Simulation summary

We ran rev-vdW-DF2 on the ScAgGe(10-10) surface [P-62m] (9.8 Å film) (remark: doubtful: it includes the strain energy of another functional's geometry) and found that its surface energy is 1.55 J/m². We ran MACE-MPA-0 (machine-learned potential) on the MgNi4S6(0001) surface [R-3] (10.7 Å film) and found that its surface energy is 0.90 J/m².